Relaxed structures from a DFT study of a Se vacancy near the interface of amorphous Al2O3 on monolayer WSe2

They can include metastable forms and reference structures, such as a clean host or a free molecule. Learned potentials proposed many of the starting structures, and made any amorphous part.

A periodic cell (Al64H8O100Se31W16, charge -2), relaxed in r2SCAN+rVV10:
219
Lattice="13.1978 0 0 0 11.4296 0 0 0 19.3007" pbc="T T T"
Se 7.386 0.982 1.543
Se 2.537 3.888 1.546
Se 5.689 3.864 1.539
Se 0.839 0.971 1.59
Se 4.099 0.985 1.56
Se 10.709 0.986 1.584
Se 9.031 3.861 1.589
Se 12.364 3.901 1.618
Se 0.957 6.702 1.64
Se 7.259 6.65 1.609
Se 10.714 6.731 1.609
Se 2.499 9.491 1.569
Se 5.649 9.473 1.577
Se 9.021 9.543 1.552
Se 12.373 9.565 1.573
W 2.477 0.024 3.237
W 5.737 0.025 3.217
W 9.033 0.026 3.215
W 12.364 0.035 3.244
W 0.841 2.91 3.236
W 7.379 2.889 3.226
W 10.696 2.899 3.243
W 2.725 5.73 3.247
W 9.038 5.757 3.244
W 7.345 8.601 3.212
W 10.698 8.63 3.235
W 4.116 2.879 3.25
W 5.556 5.67 3.281
W 12.371 5.782 3.267
W 4.049 8.545 3.332
W 0.835 8.655 3.255
Se 0.826 1.006 4.889
Se 4.115 0.975 4.909
Se 7.389 0.977 4.881
Se 10.682 0.979 4.897
Se 5.761 3.827 4.937
Se 9.032 3.847 4.893
Se 2.469 3.865 4.917
Se 12.37 3.856 4.898
Se 0.905 6.683 4.858
Se 7.343 6.683 4.87
Se 10.695 6.727 4.911
Se 9.001 9.539 4.858
Se 2.464 9.583 4.924
Se 5.725 9.563 4.888
Se 12.35 9.568 4.914
Se 4.135 6.723 5.054
H 1.815 10.549 6.945
H 1.337 7.321 7.004
H 9.518 6.161 7.347
H 7.458 8.553 7.617
O 12.376 0.563 7.69
O 6.97 9.372 7.808
O 9.71 10.276 7.769
O 1.385 2.306 7.947
O 9.433 5.406 7.936
O 1.505 10.44 7.856
Al 10.64 0.415 8.013
O 1.293 7.522 7.968
O 6.837 6.097 8.149
O 4.203 7.494 8.146
O 9.104 1.127 8.241
O 7.041 3.374 8.327
O 6.632 0.486 8.364
O 4.267 1.912 8.417
O 11.596 3.166 8.362
O 12.02 5.944 8.389
O 12.124 8.94 8.369
Al 8.037 10.89 8.363
Al 12.96 2.158 8.452
O 4.357 4.716 8.546
Al 5.328 8.91 8.487
O 4.239 10.28 8.646
Al 13.015 10.524 8.572
Al 5.346 3.282 8.691
Al 12.844 7.35 8.723
Al 10.877 4.691 8.829
Al 7.917 4.939 8.81
Al 5.335 6.281 8.896
Al 5.053 0.402 9.001
Al 2.692 7.295 9.03
Al 2.592 1.995 9.079
Al 8.212 2.301 9.107
Al 10.558 9.445 9.057
Al 2.451 10.251 9.388
O 9.274 3.679 9.542
O 11.344 11.02 9.646
O 5.937 7.996 9.832
O 2.292 5.822 9.89
O 9.739 8.201 9.887
O 2.684 0.46 10.025
O 0.706 10.096 10.053
O 8.331 10.468 10.111
O 13.132 1.717 10.237
Al 3.583 4.583 10.212
O 2.842 8.633 10.219
O 2.458 3.155 10.455
O 5.259 3.36 10.534
O 0.093 7.407 10.478
O 5.077 0.604 10.749
O 7.714 1.731 10.674
O 7.566 5.001 10.671
O 10.594 5.476 10.668
O 4.897 5.899 10.661
Al 11.925 0.685 11.133
Al 0.972 5.953 11.125
Al 8.477 8.937 11.112
Al 9.186 4.396 11.247
O 0.023 4.431 11.261
Al 10.646 7.23 11.282
Al 13.146 9.189 11.382
Al 8.523 0.257 11.455
Al 0.874 2.77 11.498
Al 5.71 7.621 11.5
Al 6.117 1.791 11.566
Al 6 4.716 11.597
Al 3.489 0.578 11.671
O 10.21 0.888 11.662
O 11.423 8.826 11.72
O 9.028 7.429 11.975
Al 2.945 8.629 12.009
O 6.849 8.9 12.031
O 10.403 3.438 12.161
Al 11.681 4.698 12.168
O 12.592 10.805 12.256
O 3.57 10.32 12.407
O 1.963 6.189 12.507
O 9.033 10.056 12.491
O 7.028 0.397 12.576
O 1.839 0.963 12.558
O 4.338 7.758 12.635
O 1.268 8.84 12.564
O 12.52 1.817 12.656
O 6.57 3.266 12.666
O 6.4 6.324 12.656
O 11.624 6.45 12.659
O 4.273 1.855 12.81
O 4.465 4.737 13.026
O 1.752 3.426 13.062
O 8.708 5.08 13.142
Al 10.792 9.973 13.079
Al 10.558 1.887 13.218
Al 8.062 6.715 13.166
Al 0.281 0.475 13.487
Al 7.328 9.631 13.606
Al 2.588 5.075 13.716
O 8.697 2.172 13.767
O 12.183 4.268 13.823
Al 4.952 6.439 13.809
Al 2.701 1.927 13.902
Al 5.167 3.185 13.922
Al 7.949 3.752 13.966
O 10.771 0.048 14.063
Al 3.911 10.346 14.141
Al 7.49 0.971 14.164
Al 11.762 7.042 14.294
Al 1.14 8.941 14.307
Al 0.438 3.514 14.372
O 7.853 8.006 14.354
O 10.926 8.662 14.387
O 5.544 9.933 14.63
O 0.458 10.522 14.716
O 3.514 6.169 14.83
O 7.901 10.83 14.801
O 3.302 0.427 14.877
O 0.923 1.838 14.862
O 6.114 1.779 14.942
O 6.498 4.286 14.875
O 2.845 9.071 14.855
O 10.944 2.299 14.968
O 3.63 3.171 14.952
O 1.377 4.862 15.043
O 0.164 7.616 14.954
Al 11.17 4.034 15.314
O 5.781 6.951 15.447
O 11.029 5.912 15.461
Al 10.624 0.64 15.745
O 9.315 4.137 15.85
Al 7.508 7.62 16.087
Al 10.529 8.924 16.138
O 12.742 3.595 16.233
Al 4.34 6.411 16.344
O 8.905 1.182 16.373
Al 5.733 10.12 16.415
O 12.238 0.53 16.538
O 9.367 7.683 16.537
Al 6.555 4.67 16.581
Al 9.575 5.904 16.637
O 9.905 10.465 16.559
Al 0.169 10.569 16.551
Al 8.208 10.885 16.555
Al 3.189 0.487 16.654
Al 6.048 1.736 16.718
Al 0.315 1.871 16.702
Al 3.562 3.433 16.713
Al 0.837 4.773 16.714
Al 2.994 8.939 16.684
O 7.698 5.961 16.839
Al 0.162 7.783 16.792
O 7.151 9.194 16.828
O 12.12 9.045 16.893
Al 8.918 2.797 17.002
O 4.772 4.766 16.989
O 1.308 9.158 17
O 4.041 10.359 16.972
O 6.565 0.124 17.088
O 1.492 0.464 17.084
O 4.3 1.843 17.16
O 7.111 3.084 17.265
O 1.922 3.47 17.28
O 3.713 7.583 17.371
O 0.462 6.257 17.457
O 10.236 2.791 18.136
O 10.318 5.35 18.104
H 11.763 2.307 18.33
O 12.765 2.145 18.402
H 10.394 3.744 18.371
H 10.569 5.969 18.798
H 13.109 2.821 19.008

A periodic cell (Al64H8O100Se31W16), relaxed in r2SCAN+rVV10:
219
Lattice="13.1978 0 0 0 11.4296 0 0 0 19.3007" pbc="T T T"
Se 7.27 0.972 1.542
Se 0.731 0.946 1.589
Se 3.983 0.987 1.56
Se 10.595 0.961 1.574
Se 8.918 3.836 1.575
Se 2.385 3.907 1.593
Se 5.584 3.904 1.591
Se 12.236 3.858 1.61
Se 0.78 6.671 1.605
Se 7.19 6.659 1.575
Se 10.585 6.699 1.589
Se 2.39 9.448 1.575
Se 5.577 9.452 1.559
Se 8.918 9.521 1.553
Se 12.259 9.528 1.572
W 5.623 0.002 3.205
W 8.918 0.007 3.212
W 12.256 0.007 3.236
W 0.712 2.883 3.243
W 7.271 2.88 3.228
W 10.575 2.874 3.238
W 8.916 5.732 3.236
W 0.719 8.571 3.244
W 7.249 8.56 3.216
W 10.586 8.592 3.234
W 2.371 11.42 3.23
W 3.984 2.899 3.254
W 12.243 5.743 3.257
W 2.453 5.777 3.298
W 5.533 5.78 3.295
W 3.99 8.43 3.261
Se 0.716 0.961 4.886
Se 4.003 0.96 4.894
Se 7.27 0.958 4.878
Se 10.574 0.953 4.886
Se 2.338 3.85 4.932
Se 5.641 3.846 4.919
Se 8.919 3.821 4.899
Se 12.238 3.821 4.907
Se 0.72 6.659 4.906
Se 7.258 6.671 4.906
Se 10.573 6.693 4.906
Se 2.395 9.498 4.887
Se 5.591 9.516 4.869
Se 8.902 9.526 4.864
Se 12.247 9.539 4.9
Se 3.994 6.667 5.046
H 1.432 7.611 7.049
H 1.719 11.188 7.152
H 9.555 6.232 7.44
O 12.349 0.573 7.681
H 7.454 8.48 7.742
O 6.974 9.325 7.794
O 9.714 10.261 7.77
O 1.49 10.534 7.825
O 1.409 2.206 7.916
O 9.461 5.418 7.94
O 1.34 7.617 8.015
Al 10.633 0.395 8.065
O 6.867 6.103 8.138
O 4.228 7.485 8.14
O 9.101 1.121 8.23
O 6.616 0.429 8.311
O 11.655 3.213 8.348
O 7.066 3.37 8.324
O 12.042 5.984 8.347
O 12.139 8.951 8.348
O 4.284 1.911 8.409
Al 8.034 10.863 8.371
Al 12.975 2.154 8.454
O 4.39 4.712 8.542
Al 5.331 8.912 8.509
O 4.229 10.277 8.62
Al 13.009 10.546 8.592
Al 5.372 3.273 8.71
Al 12.874 7.373 8.735
Al 10.921 4.722 8.836
Al 7.944 4.941 8.816
Al 5.369 6.28 8.904
Al 5.057 0.391 8.994
Al 2.611 1.988 9.088
Al 8.253 2.316 9.116
Al 2.737 7.305 9.066
Al 10.571 9.423 9.056
Al 2.451 10.256 9.377
O 9.311 3.684 9.54
O 11.357 11.009 9.651
O 5.954 7.99 9.84
O 2.307 5.821 9.881
O 9.755 8.182 9.886
O 2.7 0.454 10.03
O 0.725 10.053 10.033
O 8.347 10.453 10.111
O 13.151 1.704 10.228
Al 3.601 4.583 10.209
O 2.889 8.649 10.232
O 2.467 3.158 10.44
O 5.275 3.355 10.54
O 0.114 7.395 10.485
O 5.094 0.595 10.738
O 7.724 1.715 10.655
O 7.589 4.996 10.668
O 10.634 5.476 10.66
O 4.915 5.894 10.662
Al 11.946 0.688 11.149
Al 0.999 5.943 11.135
Al 8.504 8.928 11.125
Al 9.22 4.404 11.248
O 0.051 4.419 11.268
Al 10.677 7.223 11.291
Al 13.173 9.175 11.39
Al 8.542 0.249 11.456
Al 0.896 2.757 11.511
Al 5.738 7.622 11.515
Al 6.133 1.78 11.563
Al 6.018 4.715 11.601
Al 3.514 0.569 11.675
O 10.228 0.889 11.66
O 11.447 8.823 11.714
O 9.062 7.422 11.986
Al 2.984 8.634 12.021
O 6.879 8.894 12.044
O 10.43 3.436 12.163
Al 11.715 4.687 12.179
O 12.626 10.798 12.249
O 3.6 10.322 12.421
O 2.001 6.179 12.508
O 9.059 10.053 12.494
O 7.047 0.4 12.57
O 1.862 0.968 12.556
O 12.546 1.81 12.649
O 1.3 8.833 12.564
O 6.595 3.257 12.66
O 6.433 6.318 12.66
O 11.657 6.44 12.664
O 4.371 7.754 12.653
O 4.302 1.851 12.81
O 4.501 4.734 13.037
O 1.785 3.424 13.074
O 8.74 5.07 13.137
Al 10.817 9.964 13.078
Al 10.581 1.885 13.226
Al 8.095 6.708 13.178
Al 0.307 0.467 13.484
Al 7.358 9.616 13.623
Al 2.627 5.077 13.727
O 8.725 2.165 13.786
O 12.213 4.254 13.835
Al 4.994 6.433 13.825
Al 2.732 1.926 13.904
Al 5.191 3.18 13.928
Al 7.951 3.736 13.919
O 10.801 0.044 14.057
Al 7.503 0.966 14.158
Al 3.943 10.346 14.152
Al 11.804 7.033 14.297
Al 1.175 8.936 14.304
Al 0.478 3.522 14.382
O 7.888 7.997 14.371
O 10.968 8.654 14.384
O 5.573 9.924 14.644
O 0.487 10.515 14.72
O 7.924 10.835 14.806
O 3.327 0.428 14.882
O 0.936 1.833 14.866
O 6.136 1.778 14.944
O 6.546 4.283 14.875
O 3.559 6.163 14.85
O 2.874 9.07 14.863
O 10.98 2.287 14.985
O 3.656 3.171 14.965
O 0.209 7.609 14.96
O 1.405 4.877 15.053
Al 11.206 4.029 15.328
O 11.093 5.913 15.484
O 5.84 6.926 15.476
Al 10.637 0.619 15.741
O 9.393 4.145 15.913
Al 7.56 7.607 16.111
Al 10.561 8.915 16.129
O 12.794 3.583 16.254
O 8.953 1.173 16.415
Al 4.39 6.404 16.365
Al 5.762 10.116 16.424
O 12.242 0.492 16.549
O 9.409 7.675 16.543
Al 0.192 10.545 16.549
Al 6.616 4.673 16.58
O 9.926 10.447 16.552
Al 8.234 10.88 16.559
Al 3.211 0.493 16.655
Al 6.078 1.736 16.718
Al 0.279 1.826 16.665
Al 3.615 3.455 16.726
Al 0.881 4.787 16.726
Al 9.651 5.902 16.678
Al 3.025 8.932 16.683
Al 0.182 7.777 16.786
O 7.181 9.188 16.845
O 7.767 5.948 16.902
O 12.149 9.041 16.897
Al 8.961 2.793 17.02
O 4.842 4.766 17.009
O 1.339 9.142 17.023
O 4.064 10.359 16.985
O 6.592 0.123 17.1
O 1.506 0.472 17.089
O 4.327 1.846 17.174
O 7.15 3.077 17.274
O 2.019 3.596 17.364
O 3.735 7.573 17.385
O 0.361 6.237 17.488
O 10.242 2.833 18.21
O 10.495 5.432 18.151
H 11.402 5.758 18.211
H 11.78 2.338 18.343
O 12.781 2.142 18.4
H 10.431 3.795 18.38
H 13.172 2.858 18.919

A periodic cell (Al64H8O100Se31W16), relaxed in r2SCAN+rVV10:
219
Lattice="13.1978 0 0 0 11.4296 0 0 0 19.3007" pbc="T T T"
Se 7.221 0.924 1.549
Se 0.682 0.897 1.591
Se 3.935 0.938 1.566
Se 10.547 0.915 1.578
Se 8.87 3.788 1.578
Se 12.187 3.811 1.616
Se 2.336 3.86 1.598
Se 5.535 3.856 1.597
Se 0.73 6.622 1.609
Se 7.14 6.612 1.581
Se 10.535 6.652 1.595
Se 2.341 9.398 1.582
Se 5.528 9.404 1.567
Se 8.869 9.474 1.559
Se 12.211 9.48 1.576
W 0.663 2.836 3.247
W 7.223 2.832 3.233
W 10.527 2.827 3.243
W 8.867 5.684 3.241
W 0.669 8.52 3.25
W 7.201 8.513 3.223
W 10.537 8.545 3.239
W 2.322 11.372 3.234
W 5.574 11.383 3.213
W 8.871 11.389 3.218
W 12.208 11.389 3.239
W 3.935 2.851 3.259
W 2.4 5.73 3.304
W 5.483 5.732 3.301
W 12.195 5.696 3.261
W 3.941 8.38 3.268
Se 0.669 0.914 4.888
Se 3.953 0.913 4.9
Se 7.222 0.91 4.884
Se 10.529 0.907 4.89
Se 2.289 3.802 4.936
Se 5.592 3.798 4.925
Se 8.871 3.774 4.905
Se 12.19 3.774 4.911
Se 0.668 6.609 4.916
Se 7.209 6.623 4.912
Se 10.525 6.646 4.91
Se 2.345 9.448 4.892
Se 5.542 9.466 4.878
Se 8.855 9.478 4.871
Se 12.199 9.492 4.905
Se 3.943 6.617 5.053
H 1.462 7.802 7.061
H 1.728 11.209 7.155
H 9.565 6.244 7.434
O 12.358 0.589 7.676
H 7.465 8.497 7.736
O 6.984 9.342 7.788
O 9.723 10.274 7.762
O 1.5 10.547 7.82
O 1.419 2.212 7.909
O 9.472 5.431 7.936
O 1.356 7.647 8.01
Al 10.642 0.407 8.054
O 6.881 6.119 8.136
O 4.242 7.503 8.131
O 9.111 1.135 8.225
O 6.627 0.444 8.309
O 11.67 3.232 8.346
O 7.078 3.385 8.319
O 12.053 6.003 8.34
O 12.152 8.969 8.34
O 4.295 1.927 8.403
Al 12.986 2.169 8.449
Al 8.045 10.878 8.366
O 4.403 4.728 8.535
Al 5.343 8.929 8.502
O 4.239 10.293 8.614
Al 13.019 10.564 8.592
Al 5.384 3.289 8.704
Al 12.888 7.391 8.724
Al 10.934 4.74 8.832
Al 7.956 4.956 8.813
Al 5.381 6.297 8.899
Al 5.067 0.406 8.989
Al 10.582 9.438 9.048
Al 2.622 2.003 9.081
Al 8.264 2.331 9.112
Al 2.752 7.324 9.058
Al 2.462 10.271 9.374
O 9.322 3.698 9.537
O 11.368 11.022 9.644
O 5.963 8.006 9.835
O 2.315 5.838 9.867
O 9.768 8.196 9.881
O 2.712 0.47 10.025
O 0.737 10.07 10.03
O 8.36 10.468 10.106
O 13.163 1.717 10.222
Al 3.61 4.601 10.199
O 2.904 8.664 10.228
O 2.477 3.176 10.431
O 5.287 3.37 10.534
O 0.126 7.411 10.476
O 5.106 0.61 10.734
O 7.736 1.729 10.65
O 7.6 5.01 10.664
O 10.646 5.491 10.655
O 4.924 5.91 10.656
Al 11.957 0.703 11.144
Al 1.01 5.959 11.126
Al 8.518 8.943 11.12
Al 9.233 4.419 11.243
O 0.063 4.435 11.262
Al 10.692 7.238 11.284
Al 13.186 9.19 11.385
Al 8.554 0.264 11.45
Al 0.908 2.772 11.505
Al 5.751 7.639 11.51
Al 6.145 1.796 11.557
Al 6.028 4.73 11.595
Al 3.526 0.585 11.67
O 10.24 0.904 11.655
O 11.459 8.838 11.709
O 9.076 7.437 11.98
Al 2.997 8.648 12.017
O 6.894 8.91 12.038
O 10.442 3.451 12.158
Al 11.727 4.702 12.174
O 12.638 10.813 12.244
O 3.612 10.337 12.416
O 2.018 6.194 12.495
O 9.072 10.069 12.49
O 7.06 0.414 12.565
O 1.875 0.984 12.55
O 12.559 1.826 12.643
O 4.385 7.77 12.649
O 1.313 8.847 12.559
O 6.607 3.272 12.655
O 6.446 6.334 12.653
O 11.672 6.455 12.657
O 4.315 1.867 12.805
O 4.516 4.749 13.032
O 1.799 3.44 13.067
O 8.753 5.085 13.132
Al 10.83 9.98 13.073
Al 10.594 1.9 13.221
Al 8.108 6.723 13.172
Al 0.32 0.483 13.478
Al 7.373 9.632 13.617
Al 2.641 5.094 13.719
O 8.738 2.18 13.781
O 12.226 4.269 13.829
Al 5.008 6.449 13.82
Al 2.745 1.942 13.899
Al 5.205 3.196 13.923
Al 7.963 3.75 13.912
O 10.815 0.059 14.053
Al 3.957 10.362 14.147
Al 7.516 0.981 14.152
Al 11.818 7.049 14.291
Al 1.188 8.953 14.299
Al 0.491 3.538 14.376
O 7.902 8.012 14.365
O 10.982 8.67 14.379
O 5.587 9.94 14.638
O 0.5 10.532 14.714
O 3.573 6.179 14.844
O 7.938 10.851 14.801
O 3.34 0.444 14.876
O 0.949 1.849 14.859
O 6.149 1.793 14.939
O 6.56 4.298 14.87
O 2.887 9.085 14.857
O 10.994 2.303 14.98
O 3.67 3.187 14.959
O 1.418 4.895 15.045
O 0.222 7.625 14.954
Al 11.219 4.044 15.323
O 11.107 5.929 15.476
O 5.854 6.941 15.47
Al 10.651 0.635 15.736
O 9.408 4.16 15.91
Al 7.574 7.623 16.106
Al 10.575 8.93 16.124
O 12.809 3.6 16.247
O 8.967 1.188 16.411
Al 4.404 6.419 16.359
Al 5.776 10.131 16.418
O 12.256 0.509 16.545
O 9.424 7.69 16.538
O 9.941 10.463 16.546
Al 0.206 10.561 16.544
Al 3.225 0.509 16.65
Al 6.632 4.688 16.575
Al 8.249 10.896 16.554
Al 0.293 1.842 16.658
Al 6.093 1.752 16.714
Al 3.631 3.471 16.721
Al 0.896 4.804 16.718
Al 9.666 5.917 16.672
Al 3.039 8.948 16.676
Al 0.196 7.793 16.78
O 7.195 9.204 16.839
O 7.782 5.963 16.896
O 12.163 9.058 16.891
Al 8.977 2.808 17.018
O 4.857 4.782 17.003
O 1.353 9.158 17.017
O 4.078 10.375 16.979
O 6.607 0.138 17.094
O 1.52 0.489 17.083
O 4.342 1.862 17.169
O 7.165 3.092 17.27
O 2.035 3.616 17.358
O 3.749 7.589 17.378
O 0.376 6.253 17.481
O 10.514 5.445 18.142
O 10.258 2.847 18.209
H 11.421 5.772 18.203
H 11.801 2.356 18.342
O 12.802 2.159 18.395
H 10.447 3.809 18.378
H 0 2.871 18.916

A periodic cell (Al64H8O100Se31W16, charge +1, net moment 1 μB), relaxed in r2SCAN+rVV10:
219
Lattice="13.1978 0 0 0 11.4296 0 0 0 19.3007" pbc="T T T"
Se 0.59 0.858 1.59
Se 3.85 0.91 1.576
Se 7.127 0.9 1.569
Se 10.447 0.892 1.58
Se 2.245 3.832 1.613
Se 5.441 3.836 1.609
Se 8.774 3.76 1.585
Se 12.094 3.783 1.627
Se 0.639 6.593 1.614
Se 7.042 6.586 1.605
Se 10.42 6.633 1.595
Se 2.256 9.368 1.599
Se 5.434 9.373 1.588
Se 8.771 9.446 1.573
Se 12.115 9.457 1.581
W 0.566 2.776 3.248
W 7.126 2.817 3.247
W 10.438 2.807 3.248
W 7.105 8.489 3.243
W 10.451 8.522 3.249
W 2.234 11.353 3.246
W 5.483 11.354 3.232
W 8.782 11.361 3.231
W 12.107 11.371 3.243
W 3.846 2.82 3.272
W 8.777 5.647 3.256
W 2.343 5.729 3.292
W 5.387 5.703 3.327
W 12.071 5.69 3.257
W 3.849 8.344 3.292
W 0.57 8.489 3.256
Se 0.572 0.881 4.9
Se 3.861 0.888 4.918
Se 7.133 0.889 4.896
Se 10.439 0.887 4.898
Se 8.781 3.745 4.922
Se 2.193 3.783 4.927
Se 5.499 3.769 4.947
Se 12.101 3.757 4.91
Se 0.574 6.576 4.91
Se 7.121 6.594 4.932
Se 10.428 6.625 4.924
Se 2.247 9.422 4.899
Se 5.452 9.441 4.901
Se 8.769 9.454 4.887
Se 12.107 9.471 4.912
Se 3.849 6.589 5.088
H 1.466 8.239 7.211
H 1.729 11.263 7.222
H 9.575 6.29 7.501
O 12.355 0.592 7.677
H 7.468 8.471 7.777
O 6.995 9.323 7.789
O 9.734 10.271 7.763
O 1.505 10.535 7.821
O 1.432 2.167 7.892
O 9.484 5.441 7.94
O 1.371 7.669 7.986
Al 10.645 0.402 8.082
O 6.894 6.123 8.134
O 4.259 7.507 8.122
O 9.115 1.136 8.222
O 6.627 0.419 8.286
O 11.699 3.255 8.327
O 7.094 3.385 8.316
O 12.061 6.022 8.32
O 12.171 8.98 8.333
O 4.309 1.927 8.396
Al 12.997 2.171 8.45
Al 8.051 10.867 8.373
O 4.419 4.729 8.526
Al 5.351 8.933 8.514
O 4.24 10.291 8.614
Al 13.021 10.578 8.616
Al 5.399 3.289 8.712
Al 12.905 7.401 8.722
Al 10.954 4.753 8.836
Al 7.968 4.959 8.819
Al 5.395 6.301 8.905
Al 5.075 0.404 8.987
Al 2.764 7.332 9.043
Al 10.595 9.431 9.049
Al 2.636 2.002 9.078
Al 8.286 2.339 9.117
Al 2.472 10.271 9.395
O 9.345 3.701 9.537
O 11.377 11.021 9.651
O 2.306 5.844 9.831
O 5.97 8.002 9.841
O 9.783 8.19 9.879
O 2.722 0.474 10.025
O 0.747 10.073 10.042
O 8.378 10.466 10.108
O 13.172 1.718 10.217
Al 3.608 4.612 10.182
O 2.917 8.66 10.23
O 2.479 3.185 10.413
O 5.299 3.366 10.533
O 0.125 7.411 10.477
O 7.744 1.723 10.643
O 5.119 0.605 10.73
O 7.612 5.008 10.662
O 10.668 5.496 10.653
O 4.921 5.905 10.654
Al 1.022 5.963 11.117
Al 8.541 8.944 11.129
Al 11.971 0.712 11.157
Al 9.251 4.427 11.245
O 0.078 4.438 11.263
Al 10.713 7.24 11.29
Al 13.196 9.191 11.396
Al 8.568 0.265 11.454
Al 0.92 2.775 11.507
Al 5.77 7.651 11.521
Al 6.153 1.794 11.555
Al 6.031 4.732 11.594
Al 3.541 0.58 11.673
O 10.253 0.912 11.659
O 11.469 8.844 11.711
O 9.096 7.438 11.984
Al 3.007 8.631 12.023
O 6.915 8.916 12.042
O 10.459 3.456 12.161
Al 11.745 4.705 12.181
O 12.651 10.818 12.251
O 3.621 10.331 12.413
O 1.891 0.988 12.549
O 2.057 6.198 12.469
O 9.089 10.075 12.495
O 7.074 0.42 12.565
O 12.58 1.833 12.64
O 6.619 3.272 12.65
O 6.464 6.337 12.649
O 1.323 8.843 12.564
O 11.691 6.458 12.663
O 4.406 7.773 12.659
O 4.334 1.866 12.802
O 4.538 4.751 13.037
O 1.82 3.445 13.063
O 8.77 5.086 13.13
Al 10.847 9.987 13.081
Al 10.607 1.907 13.23
Al 8.127 6.726 13.176
Al 0.338 0.488 13.481
Al 7.391 9.636 13.626
Al 2.666 5.103 13.711
O 8.754 2.186 13.793
O 12.245 4.273 13.835
Al 5.034 6.45 13.826
Al 2.764 1.944 13.897
Al 5.22 3.196 13.926
Al 7.965 3.748 13.886
O 10.833 0.069 14.058
Al 3.977 10.361 14.143
Al 7.527 0.985 14.152
Al 11.84 7.055 14.296
Al 1.206 8.961 14.303
Al 0.515 3.547 14.373
O 7.924 8.015 14.37
O 11.005 8.676 14.384
O 5.607 9.944 14.638
O 0.519 10.54 14.721
O 3.595 6.183 14.847
O 7.957 10.861 14.807
O 3.358 0.445 14.873
O 6.164 1.798 14.941
O 0.965 1.855 14.858
O 6.585 4.301 14.869
O 2.906 9.089 14.859
O 11.018 2.309 14.988
O 3.687 3.187 14.962
O 1.439 4.906 15.037
O 0.245 7.631 14.961
Al 11.245 4.052 15.332
O 11.141 5.939 15.492
O 5.881 6.938 15.476
Al 10.67 0.64 15.744
O 9.461 4.172 15.957
Al 7.601 7.626 16.113
Al 10.598 8.935 16.128
O 12.839 3.608 16.256
O 9 1.196 16.438
Al 4.427 6.423 16.362
Al 5.799 10.139 16.417
O 9.449 7.696 16.549
Al 0.227 10.566 16.549
Al 3.247 0.516 16.645
O 12.273 0.513 16.561
Al 0.305 1.845 16.649
Al 6.66 4.697 16.572
O 9.961 10.466 16.55
Al 8.271 10.905 16.559
Al 6.115 1.76 16.715
Al 3.657 3.481 16.721
Al 0.927 4.821 16.712
Al 9.701 5.925 16.692
Al 3.062 8.953 16.676
Al 0.218 7.801 16.782
O 7.215 9.209 16.845
O 7.811 5.968 16.912
O 12.185 9.065 16.901
Al 9.005 2.817 17.04
O 4.886 4.787 17.006
O 1.376 9.166 17.027
O 4.1 10.381 16.982
O 6.628 0.146 17.101
O 1.541 0.503 17.088
O 4.362 1.868 17.175
O 7.189 3.1 17.277
O 2.072 3.656 17.377
O 3.771 7.594 17.383
O 0.395 6.261 17.492
O 10.567 5.483 18.173
H 11.489 5.777 18.172
O 10.269 2.87 18.259
O 12.835 2.189 18.405
H 11.834 2.387 18.354
H 10.465 3.834 18.402
H 0.048 2.939 18.855
